r²SCAN+D3(BJ)-ATM run on TaBiSr2O6 (space group R-3) finished: hole mass (harmonic mean over directions) = 0.472 m_e, highest zone-centre vibration of the computed cell = 774.5 cm⁻¹
DFT (PBEsol) run on ordered Sc0.25Ga0.25Al0.5N (space group Cm) finished: hole mass (harmonic mean over directions) = 2.244 m_e, shear modulus (Hill average) = 78.96 GPa, Young's modulus (Hill average) = 206.5 GPa, Poisson's ratio (Hill average) = 0.307, longitudinal speed of sound in a polycrystal = 8.406 km/s
r2SCAN meta-GGA run on In2SiGeO6 (space group P31m) finished: hole mass (harmonic mean over directions) = 0.962 m_e, highest zone-centre vibration of the computed cell = 848.9 cm⁻¹, energy of mixing from InGeO3 and InSiO3 in the P-31m structure = -13.69 meV/atom
DFT (PBEsol) run on In2ScYN4 (space group C2/m) (remark: doubtful) finished: hole mass (harmonic mean over directions) = 0.599 m_e
DFT (PBEsol) run on Ba3La3YO9 (space group R3) finished: hole mass (harmonic mean over directions) = 1.532 m_e, shear modulus (Hill average) = 33.37 GPa, Young's modulus (Hill average) = 89.99 GPa, elastic constant C11 = 150.3 GPa, elastic constant C12 = 83.79 GPa, elastic constant C13 = 62.33 GPa
r2SCAN meta-GGA run on Cd2Hg2SeS3 (space group C2) finished: hole mass (harmonic mean over directions) = 0.164 m_e, highest zone-centre vibration of the computed cell = 276.3 cm⁻¹, energy of mixing from CdHgSe2 and CdHgS2 in the I-42d structure = 2.768 meV/atom
GAM run on Sr3Ba3As2PBr3 (space group Cm) (remark: doubtful) finished: hole mass (harmonic mean over directions) = 2.250 m_e
r2SCAN meta-GGA run on GaCd2KSe4 (space group I-4) (remark: doubtful) finished: hole mass (harmonic mean over directions) = 2.917 m_e
AK13 run on TiSi3C4 (space group P-4m2) finished: hole mass (harmonic mean over directions) = 0.710 m_e
DFT-LDA run on Sn2HfS5Se (space group P3m1) finished: hole mass (harmonic mean over directions) = 0.301 m_e
r²SCAN-L run on InCuZnMgS4 (space group I-4) (remark: doubtful) finished: hole mass (harmonic mean over directions) = 0.644 m_e
r2SCAN meta-GGA run on Bi2Mg4O (space group I4/mmm) (remark: doubtful: the gap is so narrow that the bands may be inverted) finished: hole mass (harmonic mean over directions) = 0.278 m_e
DFT (PBEsol) run on ZnAg2SiTe4 (space group I-4) finished: hole mass (harmonic mean over directions) = 0.158 m_e, shear modulus (Hill average) = 18.06 GPa, Young's modulus (Hill average) = 48.43 GPa, elastic constant C11 = 67.90 GPa, elastic constant C12 = 42.85 GPa, elastic constant C13 = 43.47 GPa
TASK run on CdLi2I4 (space group P-42m) finished: hole mass (harmonic mean over directions) = 1.145 m_e
HSE06 hybrid DFT run on GdGaO3 (space group C2/m) (remark: doubtful) finished: hole mass (harmonic mean over directions) = 2.224 m_e
WC run on Sr2F2ClBr (space group P4mm) (remark: doubtful) finished: hole mass (harmonic mean over directions) = 1.493 m_e
r2SCAN meta-GGA run on Ag2SiSe3 (space group Cmc21) finished: hole mass (harmonic mean over directions) = 0.749 m_e, highest zone-centre vibration of the computed cell = 450.2 cm⁻¹
r2SCAN meta-GGA run on RhKS2 (space group R-3m) (remark: doubtful: the gap is so narrow that the bands may be inverted) finished: hole mass (harmonic mean over directions) = 1.409 m_e
DFT (PBEsol) run on MgCd3S2Te2 (space group Fmm2) finished: hole mass (harmonic mean over directions) = 0.254 m_e, shear modulus (Hill average) = 14.80 GPa, Young's modulus (Hill average) = 40.26 GPa, highest zone-centre vibration of the computed cell = 317.4 cm⁻¹, Poisson's ratio (Hill average) = 0.360, longitudinal speed of sound in a polycrystal = 3.708 km/s
PBEsol+D3(BJ) run on InCsBr3 (space group Imm2) (remark: doubtful) finished: hole mass (harmonic mean over directions) = 1.661 m_e
DFT (PBEsol) run on AlHgPSe (space group R3m) finished: hole mass (harmonic mean over directions) = 0.144 m_e, shear modulus (Hill average) = 27.43 GPa, Young's modulus (Hill average) = 72.49 GPa, elastic constant C11 = 103.9 GPa, elastic constant C12 = 43.24 GPa
r2SCAN meta-GGA run on Nb2Ca3O8 (space group R-3m) (remark: doubtful) finished: hole mass (harmonic mean over directions) = 1.894 m_e
r2SCAN meta-GGA run on perovskite YGaO3 (space group Pnma) finished: hole mass (harmonic mean over directions) = 1.214 m_e
r²SCAN+SOC run on Hg3BeTe3S (space group R3m) finished: hole mass (harmonic mean over directions) = 0.162 m_e, energy of mixing from BeHg3Te4 and BeHg3S4 in the P-43m structure = 22.67 meV/atom